r2SCAN run on Pb2CaNAs [P4/mmm, tetragonal] finished: density of states within about 0.2 eV of the Fermi level = 0.363 states/eV per atom
r2SCAN run on Hf5Cr [Cmmm, orthorhombic], in the unit cell of Ti5Cr finished: density of states within about 0.2 eV of the Fermi level = 0.927 states/eV per atom
vdW-DF2 run on FePd3Ni4 [Immm, orthorhombic] finished: density of states within about 0.2 eV of the Fermi level = 1.202 states/eV per atom, spin polarisation near the Fermi level = -76.46 %, largest spin moment on one atom = 3.179 μB
AM05 run on Ni2Au [P-3m1, trigonal] finished: density of states within about 0.2 eV of the Fermi level = 1.573 states/eV per atom, mean Fermi velocity = 2.215 10⁵ m/s, spin polarisation near the Fermi level = -76.42 %, largest spin moment on one atom = 0.671 μB